Cl-adsorbed GaAs(110) (θ = 11.8 Cl/nm², initially adsorbate-free surface), reaction HCl(g) → Cl(surface) + 1/2 H2(g), 1.35 nm² surface cell by RPBE//r²SCAN+rVV10 (remark: r2SCAN+rVV10 missed its lab check on metals; a rebuilt layer, which a real surface needn't reach) → mean reaction energy (from zero up to this coverage) -0.38 eV
β-Ga2O3 [C2/m], Al on Ga's site next to Zn on Ga's site, charge +1, spin 1, on the Ga site with 4 O at a mean 1.84 Å and the Ga site with 6 O at a mean 2.00 Å, about C1 symmetry, nucleus: O with 3 Ga at 1.87 to 2.03 Å, 3.91 Å from the atom with the most spin by hybrid DFT (HSE06) → isotropic ¹⁷O hyperfine coupling a -28.6 MHz, axial ¹⁷O hyperfine coupling b (A∥ = a + 2b) -21.1 MHz, quadrupole coupling eQVzz/h of ¹⁷O 1.04 MHz, field-gradient asymmetry η 0.33, net spin on the atom (in its Voronoi cell) 0.248 electrons, net s spin on the atom (in its PAW sphere) 0.009 electrons
H interstitial in amorphous In-Sn-Zn-O (In:Sn:Zn = 4:1:1) by DFT (r2SCAN) (remark: a learned potential made the glass; probably too shallow; leaves out levels buried in the valence band) → standard deviation over sites of the filled Kohn-Sham level of H (charge -1) 0.13 eV
bare monoclinic HfO2(-111), reaction NH3 → NH2* + H* (dissociative adsorption), 1.31 nm² supercell by RPBE//r²SCAN+rVV10 (remark: not checked against measurements) → adsorption energy before reaction (negative if bound) -0.78 eV, reaction energy (from the separated reactants to the product) -0.09 eV, reaction energy (from the separated reactants to the product, at the best site found) -0.39 eV
indium gallium oxide (amorphous, 1 In per 2 Ga), In atom (bonded to 5 O at 2.12 to 2.21 Å), no defects, quench #8 by DFT (r2SCAN) (remark: such values missed their lab check, which had only other elements; a learned potential made the glass) → quadrupole coupling C_Q of ¹¹⁵In -172 MHz, field-gradient asymmetry η 0.84
lone iridium adatom at a B step on Ir(111) whose edge has nickel in every second site by RPBE (remark: the same calculation in r2SCAN+rVV10 missed its lab check on barriers; the adatom is metastable, as it's lower once it enters or rearranges the surface; the added element's arrangement is assumed) → Ehrlich-Schwoebel barrier by exchange (descent saddle less terrace saddle) -0.189 eV
(Sc, Sb) co-doped rutile TiO2 with 1 Sc and 1 Sb on Ti sites in 16 formula units, putative ground state (lowest found), stress-free, Fmm2, axes of the ideal rutile cell, a ≤ b by PBEsol on r²SCAN+rVV10 geometries (remark: this method missed its lab check; its symmetry isn't settled) → optical permittivity along a 6.87, optical permittivity along b 6.87, optical permittivity along c 8.11
amorphous InGaZnO4 (cooled at 270 K/ps), O atom (neighbours In at 2.18 Å (which has 5 O), In at 2.22 Å (5 O), In at 2.26 Å (6 O), In at 2.27 Å (5 O)), defect-free, quenched sample 8, 1 eV broadening, energy scale calibrated to ZnO's measured peak by r²SCAN with a full core hole (remark: not checked against measurements; a learned potential made the glass) → peak cross-section of the O K-edge absorption (1st of 2 peaks) 1.03 Mb, peak cross-section of the O K-edge absorption (2nd of 2 peaks) 0.89 Mb
clean MgO(100), C atom (bonded to O and 2 C) of intact adsorbed hexafluoroacetylacetone (enol), coverage = 0.71/nm2 by r²SCAN+rVV10 (remark: at best metastable, as a reacted form is lower; a bond of the surface opens) → bond length C-O 1.27 Å, shortest bond length C-C 1.38 Å, longest bond length C-C 1.53 Å, height above the adsorbate-free surface's top heavy atom 2.9 Å
Cu(100) (clean surface), C atom (in CH3; bonded to 3 H, and to 2 Cu of the surface; one of 2 alike) of reacted InMe3 (split into CH3In (on Cu) and 2 × CH3 (on Cu)), coverage = 0.99/nm2 by r²SCAN ΔSCF on r²SCAN+rVV10 geometries (remark: not checked against measurements; other products may be lower) → core-level C 1s binding-energy shift (relative to C bonded to 3 H and In in gaseous InMe3, after adding the adsorbate-free surface's work function) -1.30 eV, initial-state part of the C 1s shift (relative to C bonded to 3 H and In in gaseous InMe3, after adding the adsorbate-free surface's work function) 1.46 eV, final-state (screening) part of the C 1s shift (relative to C bonded to 3 H and In in gaseous InMe3, after adding the adsorbate-free surface's work function) -2.76 eV
perovskite BaTiO3 with 6 Sr for Ba and 6 Zr for Ti in 8 formula units, one quasi-random cell, stress-free, space group Cc, pseudocubic axes a ≤ b ≤ c by PBEsol on r²SCAN+rVV10 geometries (remark: not checked against measurements) → mean Born effective charge of Ba along a 2.68 e, mean Born effective charge of Ba along b 2.68 e, mean Born effective charge of Ba along c 2.72 e, mean Born effective charge of Sr along a 2.56 e, mean Born effective charge of Sr along b 2.56 e, mean Born effective charge of Sr along c 2.53 e
the reactant complex of the gas-phase ligand exchange NbCp(CO)4 + AlH3 → NbH(CO)4 + AlH2Cp, singlet by PBE0-D3(BJ)//ωB97X-D3(BJ) (remark: not checked against measurements) → enthalpy at 298 K relative to the separated reactants -38.4 kJ/mol
SiO2(101) (α-cristobalite, 4.9 single silanols/nm²), reaction O-Sn(NMe2)3* + H2S → O-Sn(NMe2)2(SH)* + HNMe2 (co-reactant's ligand exchange; following O-H* + Sn(NMe2)4 → O-Sn(NMe2)3* + HNMe2; the grafted Sn is bonded to one O of the surface), 1.63 nm² supercell by transition-state theory on HSE06-D3(BJ)//r²SCAN+rVV10 with a ωB97M-V cluster correction (remark: r2SCAN+rVV10 missed its lab check on barriers) → log10 of the rate constant of crossing the barrier in s⁻¹ (from an intermediate, 300 °C) 10.4, log10 of the rate constant of crossing the barrier in s⁻¹ (from an intermediate, 400 °C) 10.7
HfZrO4 [Pc], Mg on Hf's site next to Y on Hf's site, polar orthorhombic phase, Hf and Zr in alternate (001) planes, charge -1 by DFT (r2SCAN) (remark: such values missed their lab check, which had only other elements) → initial-state Zr 3d binding-energy shift from the perfect crystal (one atom 3.0 Å from the defect's centre) -0.40 eV
aqueous reaction with reactants H2O and Ge(GeH3)3(OGeH3) and products GeH4 and Ge(OH)(GeH3)2(OGeH3), 1 M undissociated species in pure water, implicit solvent only by ωB97M-V/C-PCM//B3LYP-D4 (remark: checked against only a few measurements) → Gibbs energy of reaction at 25 °C -12.8 kJ/mol
Si0.5Ge0.5(100)-(2×1), with one H on each dimer atom, C atom (in CH3Zn; bonded to 3 H and Zn) of reacted ZnMe2 (split into CH3Zn (on Ge) and CH3 (on Si)), coverage 0.82 per nm² by r²SCAN ΔSCF on r²SCAN+rVV10 geometries (remark: not checked against measurements; one random arrangement of the alloy; other products may be lower) → initial-state part of the C 1s shift (relative to C bonded to 3 H and Zn in gaseous ZnMe2) 0.61 eV
a-InGaZnO (In:Ga:Zn = 3:2:1), Ga atom (bonded to 6 O; 3.81 Å from the defect) at an O vacancy holding one H (charge +1; as H on metal; the missing O was bonded to 2 In, 1 Ga and 1 Zn; nearest metals Ga at 1.8 Å, Zn at 2.1 Å, In at 2.2 Å, In at 2.5 Å and In at 3.4 Å) by LAK on r²SCAN geometries (remark: such values missed their lab check; a learned potential made the glass) → quadrupole coupling C_Q of ⁷¹Ga 16.7 MHz
non-crystalline HfSiO4, reaction Si-O + CH3OH → Si-OCH3 + H-O of one molecule with one Si-O bond, at one typical 1.66 Å bond of the attacked SiO4 unit, leaving O shared by 1 Si and 2 Hf, its other bonds at 100° and 101° to this one by r²SCAN+rVV10 (remark: this method missed its lab check on reaction energies; a learned potential made the glass; other bonds change too; the search is unsure in glasses with a metal) → reaction energy (from the free gas and the empty glass, negative if favourable) 0.74 eV
vanadium metal (V) [#229], B at a vacancy trap site, equilibrium vacancies, 1 bar B2H6 + 1 bar H2, compound formation excluded by r²SCAN+rVV10 on rescaled r²SCAN geometries (remark: not checked against measurements; run without spin, though r2SCAN would give the crystal moments; beyond the dilute limit, so only a formal value) → log10 of the solubility in B atoms per host atom (100 °C) 4.5, log10 of the solubility in B atoms per host atom (400 °C) 5.2, log10 of the solubility in B atoms per host atom (800 °C) 5.7
(100) facet of HfF4, ligand transfer F* + Ti(NMe2)4 → NMe2* + TiF(NMe2)3, which hands NMe2 to a top Hf atom (originally bonded to 6 F), 1.52 nm² surface cell by transition-state theory on HSE06-D3(BJ)//r²SCAN+rVV10 (remark: r2SCAN+rVV10 missed its lab check on barriers; a higher saddle may lie on the way; a lower path may exist; the products lie above the transition state) → log10 of the rate constant of crossing the barrier in s⁻¹ (from the adsorbed state, 150 °C) 11.2, log10 of the rate constant of crossing the barrier in s⁻¹ (from the adsorbed state, 250 °C) 11.5, log10 of the rate constant of crossing the barrier in s⁻¹ (from the adsorbed state, 350 °C) 11.8
H2O* → OH* + H* on EtCp-precovered Rh(211) (1.7 EtCp/nm²), surface cell area 1.78 nm² by rev-vdW-DF2 (remark: this method missed its lab check on clean surfaces' barriers; any barrier to entering the layer is left out) → energy of the transition state relative to the gas-phase reactant 0.11 eV
indium zinc oxide (amorphous, 2 In per 1 Zn), O atom (bonded to 4 In; 2.90 Å from the defect) at an O vacancy holding two H (charge 0; as two H on metals; the missing O was bonded to 4 In; nearest metals In at 1.9 Å, In at 2.1 Å, In at 2.4 Å, In at 2.6 Å and In at 3.4 Å) by LAK on r²SCAN geometries (remark: such values missed their lab check; a learned potential made the glass) → quadrupole coupling C_Q of ¹⁷O -2.66 MHz
amorphous In-Ga oxide (In:Ga = 2:1), O atom (neighbours Ga at 2.02 Å (which has 5 O), Ga at 2.02 Å (5 O), In at 2.11 Å (5 O), In at 2.36 Å (6 O); 3.03 Å from the defect) at an O vacancy (charge 0; the missing O was bonded to 2 In and 2 Ga; nearest metals In at 1.8 Å, Ga at 1.8 Å, In at 2.1 Å, Ga at 2.3 Å and Ga at 3.7 Å) by r²SCAN with half a core hole (remark: such values missed their lab check; a learned potential made the glass) → shift of the onset of the O K-edge absorption (relative to the same atom without the defect) -0.11 eV, shift of the centroid of the O K-edge absorption (relative to the same atom without the defect) 0.11 eV
indium gallium oxide (amorphous, 1 In per 5 Ga), O atom (bonded to 2 In and 1 Ga at 1.88 to 2.09 Å), no defects, quench #3 by DFT (r2SCAN) (remark: such values missed their lab check; a learned potential made the glass) → quadrupole coupling C_Q of ¹⁷O 6.15 MHz, field-gradient asymmetry η 0.42